Simulation summary

crystal	space group	theory	remark	result
monoclinic scandium indium gallium oxide (ScInGa2O6)	Cm, No. 8	PBEsol	-	average distance from In to its 6 nearest neighbors 2.170 angstrom; average distance from Sc to its 6 nearest neighbors 2.124 angstrom
trigonal ZnSiN2	P3m1, No. 156	optB88-vdW	without LO-TO splitting	maximum zone-center phonon frequency (no LO-TO splitting) 992 cm^-1